DFT results

Within MVS, a neutral Sb-site vacancy (site 2 of 2) in Al4AsPSb2 (P3m1, #156) (32-atom supercell) (remark: doubtful) is found to have a total magnetic moment per cell of 1.038 Bohr magnetons and a maximum local spin moment of 0.083 Bohr magnetons.
An As-on-C substitution in MgCN2 (magnesium cyanamide) (R-3m, #166) (1-in-8 replacement) was studied in PBEsol, where its total magnetic moment per cell equals 1 Bohr magnetons and its maximum local spin moment equals 0.230 Bohr magnetons.